First-principles data

trigonal TaSi2C3 [P3m1, trigonal], +1% uniaxial strain parallel to [0001]; hybrid DFT (HSE06); D(E) averaged from about 0.2 eV below to about 0.2 eV above EF: 0.270 states/eV per atom; total energy per atom referenced to zero strain: 1.544 meV/atom; tension-positive uniaxial stress: 4.163 GPa
trigonal Pt3Cd2Cu [P-3m1, trigonal], same cell size and shape as Pt3Ag2Cu; HSEsol; D(E) averaged from about 0.2 eV below to about 0.2 eV above EF: 0.392 states/eV per atom
WN [Pm-3m], +2% biaxial strain in the (001) plane, other dimensions held; DFT-LDA; D(E) averaged from about 0.2 eV below to about 0.2 eV above EF: 0.309 states/eV per atom; total energy per atom referenced to zero strain: 27.28 meV/atom; mean in-plane normal stress in the tension-positive convention: 18.71 GPa
hexagonal LaAlGe [P-6m2, hexagonal]; HISS; D(E) averaged from about 0.2 eV below to about 0.2 eV above EF: 0.162 states/eV per atom
tetragonal NbAl2Mn3 [P4/mmm, tetragonal]; rev-vdW-DF2+SOC; D(E) averaged from about 0.2 eV below to about 0.2 eV above EF: 0.935 states/eV per atom; largest absolute orbital contribution to an atom's magnetic moment: 0.042 μB
TiCu3 [Pmmn], -1.5% uniaxial strain along [100]; DFT (PBEsol); D(E) averaged from about 0.2 eV below to about 0.2 eV above EF: 0.643 states/eV per atom; total energy per atom referenced to zero strain: 2.166 meV/atom; tension-positive uniaxial stress: -3.830 GPa
trigonal AuCuAl [P3m1, trigonal]; DFT (PBEsol); D(E) averaged from about 0.2 eV below to about 0.2 eV above EF: 0.249 states/eV per atom; avg. Fermi velocity vF: 10.16 10⁵ m/s; intraband plasma frequency ωp (isotropic average): 7.435 eV; bare in-plane plasma frequency ωp,ab: 7.815 eV; c-axis Drude plasma frequency: 6.611 eV; direction-averaged resistivity scaling figure of merit (ρ0λ): 9.927 10⁻¹⁶ Ω m²
tetragonal Nb3Au2 [I4/mmm, tetragonal], +3% uniaxial strain parallel to [100]; AM05+SOC; D(E) averaged from about 0.2 eV below to about 0.2 eV above EF: 0.694 states/eV per atom
BaIrF6 [R-3m], +1.5% biaxial strain in the (11-20) plane; AM05+SOC (remark: doubtful: the run may have ended in a false, metastable or unconverged electronic or spin state); D(E) averaged from about 0.2 eV below to about 0.2 eV above EF: 0.703 states/eV per atom; maximum atom-resolved spin moment: 0.001 μB
hexagonal Sc2ZrAl6 [P6/mmm, hexagonal]; HISS; D(E) averaged from about 0.2 eV below to about 0.2 eV above EF: 0.267 states/eV per atom
orthorhombic Hf3RuN4 [Cmmm, orthorhombic]; HISS (remark: doubtful: the cell's symmetry or starting geometry may have kept it from a lower structure); D(E) averaged from about 0.2 eV below to about 0.2 eV above EF: 0.313 states/eV per atom
HfRuIrSi2 [I-4m2]; DFT-LDA; D(E) averaged from about 0.2 eV below to about 0.2 eV above EF: 0.382 states/eV per atom
tetragonal InMnSn [P4/nmm, tetragonal]; DFT (r2SCAN); D(E) averaged from about 0.2 eV below to about 0.2 eV above EF: 0.372 states/eV per atom; maximum atom-resolved spin moment: 3.939 μB
tetragonal Cu2ZnPbSe4 [I-42m, tetragonal]; optB88-vdW; D(E) averaged from about 0.2 eV below to about 0.2 eV above EF: 0.285 states/eV per atom
HfTe2 [P63mc], -1% biaxial strain in the (0001) plane; optB88-vdW; D(E) averaged from about 0.2 eV below to about 0.2 eV above EF: 0.256 states/eV per atom; total energy per atom referenced to zero strain: 2.034 meV/atom; mean in-plane normal stress in the tension-positive convention: -0.982 GPa
hexagonal Lu4SnC2Bi [P-6m2, hexagonal], same cell size and shape as Lu4SnC2Sb; DFT (PBEsol); D(E) averaged from about 0.2 eV below to about 0.2 eV above EF: 0.343 states/eV per atom
orthorhombic NbGa [Cmcm, orthorhombic], under biaxial strain of -0.5% in the (010) plane; DFT (r2SCAN) (remark: doubtful: the average over energy may be far from the value at the Fermi level itself, and can even change the other way); D(E) averaged from about 0.2 eV below to about 0.2 eV above EF: 0.244 states/eV per atom
hexagonal MoP [P-6m2, hexagonal]; DFT (PBEsol); D(E) averaged from about 0.2 eV below to about 0.2 eV above EF: 0.387 states/eV per atom; avg. Fermi velocity vF: 6.276 10⁵ m/s; intraband plasma frequency ωp (isotropic average): 5.547 eV; bare in-plane plasma frequency ωp,ab: 5.246 eV; c-axis Drude plasma frequency: 6.106 eV; direction-averaged resistivity scaling figure of merit (ρ0λ): 11.05 10⁻¹⁶ Ω m²
orthorhombic Ag2CuSn [Imm2, orthorhombic]; DFT (r2SCAN); D(E) averaged from about 0.2 eV below to about 0.2 eV above EF: 0.242 states/eV per atom; avg. Fermi velocity vF: 9.681 10⁵ m/s; intraband plasma frequency ωp (isotropic average): 6.675 eV; direction-averaged resistivity scaling figure of merit (ρ0λ): 12.73 10⁻¹⁶ Ω m²
hexagonal La2Pd2SnAs [P-6m2, hexagonal], same cell size and shape as La2Pd2GeAs; DFT (r2SCAN); D(E) averaged from about 0.2 eV below to about 0.2 eV above EF: 0.455 states/eV per atom; intraband plasma frequency ωp (isotropic average): 3.072 eV; bare in-plane plasma frequency ωp,ab: 3.647 eV; c-axis Drude plasma frequency: 1.307 eV; direction-averaged resistivity scaling figure of merit (ρ0λ): 26.80 10⁻¹⁶ Ω m²; basal-plane resistivity scaling figure of merit (ρ0λ): 22.51 10⁻¹⁶ Ω m²
monoclinic HfSnSe2Te2 [C2/m, monoclinic], under biaxial strain of -1% in the (100) plane; HSE12+SOC; D(E) averaged from about 0.2 eV below to about 0.2 eV above EF: 0.337 states/eV per atom
trigonal TiSTe [P-3m1, trigonal], under biaxial strain of -3% in the (0001) plane; hybrid DFT (HSE06); D(E) averaged from about 0.2 eV below to about 0.2 eV above EF: 0.326 states/eV per atom
orthorhombic Ru2ZnAl3 [Cmmm, orthorhombic]; DFT (PBEsol); D(E) averaged from about 0.2 eV below to about 0.2 eV above EF: 0.352 states/eV per atom
orthorhombic W3Ge4Si2 [C222, orthorhombic]; DFT-LDA; D(E) averaged from about 0.2 eV below to about 0.2 eV above EF: 0.236 states/eV per atom